Computed values

1. V2WTa2 in R-3m: DFT-PBEsol lowest q = 0 optical phonon frequency ν_opt (minus sign if imaginary) 128.6 cm⁻¹, ρ_ph(300 K) in the ab plane 17.03 μΩ cm, phonon contribution to the c-axis resistivity at room temperature 16.84 μΩ cm, λ_e-ph 0.772, mean free path of electrons at room temperature 3.389 nm